Calculations on the (010) surface of TaNbMoP3 in Amm2 (4.9 Å film) with PBEsol (remark: doubtful: the cells may differ in a second way, such as a distortion that only some of them made, so their differences needn't come from the stated change) yield a density of states within about 0.2 eV of the Fermi level of 0.748 states/eV per atom.

With r2SCAN+SOC, we obtain for the (101) surface plane of Nb-Au compound Nb8Au in I4/mmm (9.5 Å thick film) a density of states within about 0.2 eV of the Fermi level of 1.066 states/eV per atom.

With BEEF-vdW, we obtain for NiWP2 (nickel tungsten phosphide) in P6_3/mmc a density of states within about 0.2 eV of the Fermi level of 0.275 states/eV per atom.

With HSE06, we obtain for the (100) surface plane of Nb-Ni compound NbNi8 in I4/mmm (7.5 Å thick film) a density of states within about 0.2 eV of the Fermi level of 0.263 states/eV per atom, a spin polarisation near the Fermi level of 13.67 % and a largest spin moment on one atom of 0.923 μB.